Computed values

reactant complex of the gas-phase reaction HfCp2Cl2 + SiH3OH → Hf(OSiH3)CpCl2 + CpH, singlet; second reactant: a molecular model of a lone silanol, in its smallest model; surface modeled: silica by PBE0-D3(BJ)//ωB97X-D3(BJ) (remark: not checked against measurements) => enthalpy at 298 K relative to the separated reactants -29.4 kJ/mol
reaction intermediate of CoCl2 + AlH3 → CoHCl + AlH2Cl (ligand exchange, gas phase), quartet, with both the old and the new bonds by PW6B95-D3(BJ)//ωB97X-D3(BJ) (remark: not checked against measurements) => enthalpy at 298 K relative to the separated reactants -150.9 kJ/mol
initial complex of WO2Cl2 with AlI3 on the gas-phase ligand-exchange pathway to WO2ClI + AlClI2, singlet by ωB97M-V//ωB97X-D3(BJ) (remark: not checked against measurements) => enthalpy at 298 K relative to the separated reactants -100.0 kJ/mol
intermediate of the gas-phase reaction Ru(C2H5)Cp(CO)2 + B(OH)(OSiH3)2 → Ru(OB(OSiH3)2)Cp(CO)2 + C2H6, singlet, whose only reacting bonds are the old Ru-C and the new H-C; second reactant: a molecular model of boron's hydroxyl; surface modeled: silica by PBE0-D3(BJ)//ωB97X-D3(BJ) (remark: not checked against measurements) => enthalpy at 298 K relative to the separated reactants 152.9 kJ/mol
the reactant complex of the gas-phase abstraction CuI + SiH3 → Cu + SiH3I, doublet by PBE0-D3(BJ)//ωB97X-D3(BJ) (remark: not checked against measurements) => enthalpy at 298 K relative to the separated reactants -118.4 kJ/mol
the product complex of the gas-phase reaction Si(OCH3)3(CH2CH2CH3) + Si(OH)3(Si(OH)3) → Si(OCH3)2(Si(OH)3)(CH2CH2CH3) + Si(OH)3(OCH3), singlet; second reactant: a molecular model of an oxygen vacancy, which is an Si-Si bond; surface modeled: silica by r2SCAN-D4//ωB97X-D3(BJ) (remark: not checked against measurements) => enthalpy at 298 K relative to the separated reactants -75.1 kJ/mol
post-reaction complex for the gas-phase ligand metathesis Ga(CH3)3 + BCl3 → Ga(CH3)2Cl + BCl2CH3, singlet by PW6B95-D3(BJ)//ωB97X-D3(BJ) (remark: not checked against measurements) => enthalpy at 298 K relative to the separated reactants -127.8 kJ/mol
the reactant complex of the gas-phase reaction Ru(tmm)(CO)2 + Si(OH)3(Si(OH)3) → Ru(Si(OH)3)2(tmm)(CO)2, singlet; second reactant: a molecular model of an oxygen vacancy, which is an Si-Si bond; surface modeled: silica; tmm: trimethylenemethane by r2SCAN-D4//ωB97X-D3(BJ) (remark: not checked against measurements) => enthalpy at 298 K relative to the separated reactants -93.4 kJ/mol
post-reaction complex for the gas-phase ligand metathesis Al(CH3)2Cl + SiH2Cl2 → Al(CH3)Cl2 + SiH2ClCH3, singlet by PW6B95-D3(BJ)//ωB97X-D3(BJ) (remark: not checked against measurements) => enthalpy at 298 K relative to the separated reactants -119.8 kJ/mol
post-reaction complex for the gas-phase ligand metathesis MoO2F2 + AlH3 → MoH(O)2F + AlH2F, singlet by ωB97M-V//ωB97X-D3(BJ) (remark: not checked against measurements) => enthalpy at 298 K relative to the separated reactants -222.3 kJ/mol
entrance complex for the WF5 + CH3F abstraction channel of the gas-phase WF6 + CH3 reaction, doublet by PW6B95-D3(BJ)//ωB97X-D3(BJ) (remark: not checked against measurements; strong spin-orbit coupling is left out) => enthalpy at 298 K relative to the separated reactants -1.0 kJ/mol
the product complex of the gas-phase ligand exchange ScCl3 + SiH2I2 → ScCl2I + SiH2ClI, singlet by PBE0-D3(BJ)//ωB97X-D3(BJ) (remark: not checked against measurements) => enthalpy at 298 K relative to the separated reactants -70.8 kJ/mol